With r2SCAN, we obtain for an O atom (bonded to 1 Ga and 2 Zn; 2.81 Å from the defect) at an O vacancy holding one H (charge -1; as H on metal; the missing O was bonded to 2 Ga and 2 Zn; nearest metals Zn at 2.0 Å, Ga at 2.0 Å, Zn at 2.0 Å, Ga at 2.4 Å and Zn at 3.3 Å) in InGaZnO4 (amorphous) (remark: not checked against measurements; a learned potential made the glass; metals trap two of the electrons, and in HSE06 such forms are almost never as stable as charge +1; without the cell's charged background, about 0.2 eV higher per unit of positive charge; with the core hole its sign may differ) an initial-state contribution to the O 1s binding energy shift from the average over O atoms in the defect-free film of -0.10 eV and a defect-induced initial-state shift in the O 1s binding energy of the same atom of -0.24 eV.
Calculations on an N atom (in C8H19MoN2O; bonded to C and Mo; accepting an H bond from O) of the adsorbed product of the step O-Mo(NtBu)2(NMe2)* + H2O → O-Mo(NtBu)2(OH)* + HNMe2 (earlier: Mo(NtBu)2(NMe2)2 binds at O-H and loses NMe2 as HNMe2) on (101)-oriented α-cristobalite SiO2 with a single-silanol surface concentration of 4.9 × 10¹⁴ cm⁻² (coverage 0.61 per nm²) with PBEsol ΔSCF on r2SCAN+rVV10 geometries (remark: its lab check passed, but had no case like this; the product may have lower forms) yield a N 1s BE (vs. E_vac of the adsorbate-free surface, one-point calibration to experiment) of 403.09 eV.